Computed values

With HSE06, we obtain for Zn_Mg⁰ in tetragonal InZn2LaMg (space group I-4m2) (25-site supercell, all Δμ = 0 relative to the elemental phases) (remark: doubtful: it includes the strain energy of another functional's geometry) a formation enthalpy of -0.05 eV.
Calculations on V_O⁰ in orthorhombic Ti4C3O (space group Cmmm) (32-site supercell, all Δμ = 0 relative to the elemental phases) with r²SCAN+D3(BJ) yield a formation enthalpy of 5.34 eV.
Calculations on v_V⁰ (next to 1 Co and 7 Mn) in rhombohedral CoMn3V2Si2 (space group R3m) (32-site supercell, all Δμ = 0 relative to the elemental phases) with r2SCAN (remark: doubtful) yield a formation enthalpy of 2.57 eV.
Calculations on V_Ga⁰ (site 3 of 3) in monoclinic ordered Sc0.25In0.375Ga0.375N (space group Cm) (32-site supercell, all Δμ = 0 relative to the elemental phases) with PBEsol (remark: doubtful: the cell, or its vacuum, may be too small for this result) yield a formation enthalpy of 6.36 eV.
Calculations on Nb_i⁰ in trigonal Nb2CSe2 (space group P-3m1) (35-site supercell, all Δμ = 0 relative to the elemental phases) with LDA (remark: doubtful: it includes the strain energy of another functional's geometry) yield a formation enthalpy of 0.91 eV.
With r2SCAN, we obtain for a neutral Ru vacancy in RuPtNi2Al4 (space group P4mm) (32-atom cell, from the pure elements) a formation enthalpy of 2.04 eV.
Calculations on Pd_i⁰ in rhombohedral Pd2Te3 (space group R-3m) (35-atom simulation cell, Pd-rich chemical potentials) with mBEEF (remark: doubtful: it includes the strain energy of another functional's geometry) yield a formation enthalpy of -0.83 eV.
Calculations on Mg_i⁰ in tetragonal ZrMg3 (space group P4/mmm) (32-atom simulation cell, Zr-rich chemical potentials) with PBEsol (remark: doubtful) yield a formation enthalpy of 2.47 eV.
Calculations on V_N⁰ (site 3 of 3) in trigonal In2NP (space group P3m1) (36-site supercell, all Δμ = 0 relative to the elemental phases) with WC (remark: doubtful: it includes the strain energy of another functional's geometry) yield a formation enthalpy of 0.88 eV.
Calculations on V_Ca⁰ in cubic CoCaNaH6 (space group F-43m) (36-site supercell, all Δμ = 0 relative to the elemental phases) with r²SCAN+rVV10 (remark: doubtful: it includes the strain energy of another functional's geometry) yield a formation enthalpy of 7.63 eV.
Calculations on V_C⁰ (site 4 of 4) in rhombohedral NbZr6C7 (space group R-3m) (42-site supercell, all Δμ = 0 relative to the elemental phases) with r2SCAN yield a formation enthalpy of 1.16 eV.
With PET-OMAD-S (machine-learned potential), we obtain for Pt_V⁰ (site 2 of 2) in hexagonal Pt3Ir3V2 (space group P-6m2) (24-site supercell, all Δμ = 0 relative to the elemental phases) a formation enthalpy of 2.27 eV.
Calculations on a neutral Mo vacancy in MoPd3 (space group I4/mmm) (36-atom cell, Mo-rich) with PBEsol yield a formation enthalpy of 1.12 eV.
Calculations on V_Te⁰ (site 4 of 7) in monoclinic ordered Hf0.25Zr0.75Se0.25Te1.75 (space group Pm) (24-site supercell, all Δμ = 0 relative to the elemental phases) with LDA (remark: doubtful: it includes the strain energy of another functional's geometry) yield a formation enthalpy of 3.20 eV.
With PET-OMat-S (machine-learned potential), we obtain for V_Co⁰ in cubic CoIrSc2 (space group Fm-3m) (32-site supercell, all Δμ = 0 relative to the elemental phases) a formation enthalpy of 0.73 eV.
Calculations on In_Sb⁰ (site 3 of 6) in monoclinic Al2InSb3 (space group Pm) (48-site supercell, all Δμ = 0 relative to the elemental phases) with PET-OMat-S (machine-learned potential) yield a formation enthalpy of 1.84 eV.